Calculated properties

Task: estimate the r2SCAN result for orthorhombic Ga4AuIrSc2 (Amm2, #38).
Answer: computed band-gap energy 0.0 eV

Task: estimate the r2SCAN result for ScMgB (R-3m).
Answer: computed band-gap energy 0.0 eV

Task: estimate the HSE06 result for monoclinic AlSc2Na3O6 (C2/m, #12).
Answer: computed band-gap energy 6.1 eV

Task: estimate the HSE06 result for monoclinic Ac2LiSbO6 (C2/m, #12).
Answer: computed band-gap energy 5.7 eV

Q: What does HSE06 give for hexagonal NaKCs4Sb2 (P-6m2, #187)?
A: The computed band-gap energy is 0.8 eV.

Task: estimate the r2SCAN result for tetragonal In2Pd (I4/mcm, #140).
Answer: computed band-gap energy 0.0 eV

Task: estimate the HSE06 result for tetragonal TcCs2I2Br4 (I4/mmm, #139).
Answer: computed band-gap energy 2.3 eV

Task: estimate the HSE06 result for orthorhombic MnLiAsO4 (Pnma, #62).
Answer: computed band-gap energy 3.8 eV

Task: estimate the HSE06 result for monoclinic PtSr2P2 (C2/m, #12).
Answer: computed band-gap energy 0.0 eV

Task: estimate the HSE06 result for orthorhombic Sn2BiNaS4 (Fmm2, #42).
Answer: computed band-gap energy 0.0 eV

Task: estimate the HSE06 result for triclinic IrCuBaO5 (P-1, #2).
Answer: computed band-gap energy 0.9 eV

Task: estimate the r2SCAN result for tetragonal Ga2Ru4MnMg (P4/mmm, #123).
Answer: computed band-gap energy 0.0 eV

Task: estimate the r2SCAN result for monoclinic Ru5Mo (Cm, #8).
Answer: computed band-gap energy 0.0 eV

Q: What does r2SCAN give for hexagonal InCs2F6 (P6_3mc, #186)?
A: The computed band-gap energy is 0.0 eV.

Task: estimate the HSE06 result for Hf2Pd2GaSb (I-42d).
Answer: computed band-gap energy 0.6 eV

Q: What does r2SCAN give for Ba6RhPdAu2 (R3)?
A: The computed band-gap energy is 0.0 eV.

Task: estimate the r2SCAN+rVV10 result for monoclinic SiBCNH3Cl5 (P2_1/m, #11).
Answer: computed band-gap energy 5.3 eV

Q: What does r2SCAN give for InPuO4 (Cmmm)?
A: The computed band-gap energy is 0.7 eV.

Q: What does HSE06 give for RbSrVBr6 (P-31c)?
A: The computed band-gap energy is 2.8 eV.

Task: estimate the HSE06 result for orthorhombic PdCoLiO4 (Imma, #74).
Answer: computed band-gap energy 2.8 eV

Task: estimate the HSE06 result for trigonal EuAs2O6 (P-31m, #162).
Answer: computed band-gap energy 0.9 eV

Q: What does HSE06 give for monoclinic Na2CN2 (C2/m, #12)?
A: The computed band-gap energy is 4.5 eV.

Q: What does HSE06 give for eta-Ta2N3?
A: The computed band-gap energy is 0.0 eV.

Task: estimate the HSE06 result for rhombohedral CrBiS2 (R-3m, #166).
Answer: computed band-gap energy 0.0 eV